crystal, case, functional, remark, result
short-circuited Pd(001)/PbZr₀.₅Ti₀.₅O₃(001)/Pd(001) capacitor with a tetragonal P4mm film, "16 cation planes thick, ending in (Zr,Ti)O2 below and PbO above, ordered alloy, fcc Pd strained to fit the film, single domain, polarized away from the top interface, at the interface that the polarization points away from", r²SCAN+rVV10, not checked against measurements; an interface reacted, distance from the film's outermost cations to the electrode's first plane 2.34 Å; buckling of the electrode's first plane 0.00 Å; Bader charge of the nearer half of the electrode 1.79 e/nm²; mean Bader charge of the film's outermost O -1.07 e; greatest height of the film's O beyond its outermost cations 1.30 Å
wurtzite ZnO(0001) sandwiched between short-circuited N-terminated MoN(0001) electrodes, "8 cation planes thick, NiAs-type MoN strained to fit the film, abrupt single-domain model, at the interface that the polarization points toward", r²SCAN+rVV10, not checked against measurements; an electrode reconstructed, distance from the film's outermost cations to the electrode's first plane 1.89 Å; buckling of the electrode's first plane 0.01 Å; Bader charge of the nearer half of the electrode -4.04 e/nm²; mean Bader charge of the film's outermost O -1.23 e; greatest height of the film's O beyond its outermost cations -0.67 Å
short-circuited Mo(110)/HfO₂(001)/Mo(110) capacitor with a polar Pca2_1 film, "8 cation planes thick, bcc Mo strained to fit the film, abrupt single-domain model, polarization counted from cubic fluorite, with 1/2 O removed for each outermost cation at its top interface, polarized toward the top interface, at the interface that the polarization points away from", r²SCAN+rVV10, not checked against measurements, distance from the film's outermost cations to the electrode's first plane 2.76 Å; buckling of the electrode's first plane 0.30 Å; Bader charge of the nearer half of the electrode 2.91 e/nm²; mean Bader charge of the film's outermost O -1.25 e; greatest height of the film's O beyond its outermost cations 1.46 Å
ferroelectric Pca2_1 Hf₀.₅Zr₀.₅O₂(001) film sandwiched between Ti-terminated TiN(111) electrodes under short-circuit conditions, "8 cation planes thick, ordered alloy, rock-salt TiN strained to fit the film, abrupt single-domain model, polarization counted from cubic fluorite, with Nb in place of all the outermost cations and 1/2 O added for each outermost cation at its top interface, polarized toward the top interface, at the interface that the polarization points away from", r²SCAN+rVV10, not checked against measurements, distance from the film's outermost cations to the electrode's first plane 2.79 Å; buckling of the electrode's first plane 0.17 Å; Bader charge of the nearer half of the electrode 6.11 e/nm²; mean Bader charge of the film's outermost O -1.40 e; greatest height of the film's O beyond its outermost cations 1.69 Å
"FE KNbO₃ (tetragonal, P4mm, (001) orientation) between the Ni-terminated faces of two NiAl(001) electrodes shorted together", "16 cation planes thick, ending in NbO2 below and KO above, CsCl-type NiAl strained to fit the film, abrupt single-domain model, polarized toward the top interface, at the interface that the polarization points away from", r²SCAN+rVV10, not checked against measurements, distance from the film's outermost cations to the electrode's first plane 2.03 Å; buckling of the electrode's first plane 0.00 Å; Bader charge of the nearer half of the electrode 1.12 e/nm²; mean Bader charge of the film's outermost O -1.20 e; greatest height of the film's O beyond its outermost cations 0.11 Å
(0001)-oriented wurtzite-type Zn₀.₆₇Mg₀.₃₃O between Re(0001) electrodes at zero bias, "8 cation planes thick, ordered alloy with zigzag chains of the rarer cation, hcp Re strained to fit the film, single domain, at the interface that the polarization points away from", r²SCAN+rVV10, not checked against measurements; an interface reacted, distance from the film's outermost cations to the electrode's first plane 2.57 Å; buckling of the electrode's first plane 0.14 Å; Bader charge of the nearer half of the electrode 6.03 e/nm²; mean Bader charge of the film's outermost O -1.24 e; greatest height of the film's O beyond its outermost cations 1.33 Å
wurtzite-phase Zn₀.₆₇Mg₀.₃₃O (0001) layer between two grounded N-terminated VN (111) contacts, "8 cation planes thick, ordered alloy with zigzag chains of the rarer cation, rock-salt VN strained to fit the film, abrupt single-domain model, at the interface that the polarization points away from", r²SCAN+rVV10, not checked against measurements; an electrode reconstructed, distance from the film's outermost cations to the electrode's first plane 3.15 Å; buckling of the electrode's first plane 0.43 Å; Bader charge of the nearer half of the electrode 2.72 e/nm²; mean Bader charge of the film's outermost O -1.35 e; greatest height of the film's O beyond its outermost cations 0.75 Å
a shorted capacitor of polar (Pca21) ZrO2 (111) between Ru(0001) electrodes, "6 cation planes thick, hcp Ru strained to fit the film, abrupt single-domain model, polarization counted from cubic fluorite, with 1/2 O added and 1/2 H added for each outermost cation at its top interface, polarized away from the top interface, at the interface that the polarization points toward", r²SCAN+rVV10, not checked against measurements, distance from the film's outermost cations to the electrode's first plane 2.81 Å; buckling of the electrode's first plane 0.14 Å; Bader charge of the nearer half of the electrode -0.64 e/nm²; mean Bader charge of the film's outermost O -1.27 e; greatest height of the film's O beyond its outermost cations 0.80 Å
a shorted capacitor of wurtzite Al0.67Sc0.33N (0001) between Ru(0001) electrodes, "8 cation planes thick, ordered alloy with zigzag chains of the rarer cation, hcp Ru strained to fit the film, abrupt single-domain model, with 1 N added for each outermost cation at its top interface, polarized away from the top interface, at the interface that the polarization points away from", r²SCAN+rVV10, not checked against measurements, distance from the film's outermost cations to the electrode's first plane 3.51 Å; buckling of the electrode's first plane 0.21 Å; Bader charge of the nearer half of the electrode 6.37 e/nm²; mean Bader charge of the film's outermost N -1.19 e; greatest height of the film's N beyond its outermost cations 2.45 Å
wurtzite-phase Zn₀.₆₇Mg₀.₃₃O (0001) layer between two grounded Ir-terminated IrAl (001) contacts, "8 cation planes thick, ordered alloy with zigzag chains of the rarer cation, CsCl-type IrAl strained to fit the film, abrupt single-domain model, at the interface that the polarization points toward", r²SCAN+rVV10, not checked against measurements; the electrode is strained by up to 6.2%, distance from the film's outermost cations to the electrode's first plane 2.19 Å; buckling of the electrode's first plane 0.04 Å; Bader charge of the nearer half of the electrode -3.15 e/nm²; mean Bader charge of the film's outermost O -1.37 e; greatest height of the film's O beyond its outermost cations -0.61 Å
a shorted capacitor of wurtzite Al0.86B0.14N (0001) between Mo(111) electrodes, "8 cation planes thick, ordered alloy with zigzag chains of the rarer cation, bcc Mo strained to fit the film, abrupt single-domain model, at the interface that the polarization points toward", r²SCAN+rVV10, not checked against measurements; the film reconstructed here, distance from the film's outermost cations to the electrode's first plane 2.02 Å; buckling of the electrode's first plane 0.26 Å; Bader charge of the nearer half of the electrode -2.65 e/nm²; mean Bader charge of the film's outermost N -2.34 e; greatest height of the film's N beyond its outermost cations -0.13 Å
short-circuited Mo(110)/ZrO₂(001)/Mo(110) capacitor with a polar Pca2_1 film, "8 cation planes thick, bcc Mo strained to fit the film, abrupt single-domain model, polarization counted from cubic fluorite, with 1/2 O removed for each outermost cation at its top interface, polarized away from the top interface, at the interface that the polarization points away from", r²SCAN+rVV10, not checked against measurements, distance from the film's outermost cations to the electrode's first plane 2.72 Å; buckling of the electrode's first plane 0.28 Å; Bader charge of the nearer half of the electrode -0.35 e/nm²; mean Bader charge of the film's outermost O -1.26 e; greatest height of the film's O beyond its outermost cations 1.32 Å